Compound  System  Method  Nearest-neighbor P–Zr distance [angstrom]
P in place of one Zr atom 4.3 Å below the Si-terminated ZrSi2(021) surface  axes c < a < b, P relaxes off the site  rev-vdW-DF2  2.78